Simulation summary

[r2SCAN] Hf8Al3Pb (P422): heat of formation = -0.3 eV/atom
[PBEsol+D3(BJ)] Na2CaPbCl6 (R3) (remark: doubtful: it includes the strain energy of another functional's geometry): heat of formation = -1.9 eV/atom